Computed values

Within DFT (r2SCAN), a Ca_W center in WC (P-6m2, hexagonal) is found to have a Bader charge on Ca of 1.20 e, a local magnetic moment on Ca of 0.05 Bohr magnetons, an Ω_rel of 6.6 Å³, a minimum Ca-C distance of 2.33 Å and a minimum Ca-W distance of 2.84 Å. one Ca atom on a free-standing 1H-WS₂ sheet missing one complete WS_6 trigonal prism (at its adsorption site) was studied in r2SCAN+rVV10, where its Bader charge of Ca equals 1.47 e, its Hirshfeld-partitioned spin magnetization on Ca equals 0.12 Bohr magnetons, its total spin moment M_tot equals 4 Bohr magnetons, its shortest Ca-S distance equals 3.23 Å and its shortest Ca-W distance equals 3.38 Å. Within DFT (r2SCAN), Ca diffusion via vacancies in TaN (P-62m, hexagonal) (substituting for Ta, as a complex with a vacant Ta site) is found to have a Bader atomic charge of calcium in the transition-state configuration of 1.34 e, a magnetic moment of Ca at the transition state of 0 Bohr magnetons, a relaxation volume ΔV_rel at the transition state of 6.3 Å³ and a shortest Ca-N interatomic distance at the saddle point of 2.23 Å. A Ca_Al center in ScAl (Pm-3m, cubic) was studied in DFT (r2SCAN), where its Bader charge on Ca equals 1.08 e, its local magnetic moment on Ca equals 0 Bohr magnetons, its Ω_rel equals 20.2 Å³, its minimum Ca-Sc distance equals 3.02 Å and its minimum Ca-Al distance equals 3.29 Å. Within DFT (r2SCAN), Ca diffusion via vacancies in NiSi₂ (Fm-3m, cubic) (substituting for Si, as a complex with a vacant Si site) is found to have a calcium Bader net charge in the minimum-energy state of 1.31 e, a local magnetic moment on Ca in the most stable configuration of 0 Bohr magnetons, a ground-state relaxation volume of 1.0 Å³, a d_min(Ca-Ni) in the lowest-energy configuration of 2.42 Å and a d_min(Ca-Si) in the lowest-energy configuration of 3.01 Å. Ca diffusion via vacancies in AuAl₂ (Fm-3m, cubic) (substituting for Al, as a complex with a vacant Al site) was studied in DFT (r2SCAN), where its calcium Bader net charge in the minimum-energy state equals 1.39 e, its local magnetic moment on Ca in the most stable configuration equals 0 Bohr magnetons, its ground-state relaxation volume equals 10.6 Å³, its d_min(Ca-Au) in the lowest-energy configuration equals 2.70 Å and its d_min(Ca-Al) in the lowest-energy configuration equals 3.21 Å. single Ca atom on free-standing ML 1H-WSe₂ with an in-plane Se divacancy, both vacancies in the top face at adjacent sites (adsorbed state for incidence from below) was studied in r2SCAN+rVV10, where its Bader charge of Ca equals 1.47 e, its Hirshfeld-partitioned spin magnetization on Ca equals 0.00 Bohr magnetons, its total spin moment M_tot equals 0.0 Bohr magnetons, its shortest Ca-Se distance equals 2.69 Å and its shortest Ca-W distance equals 3.44 Å.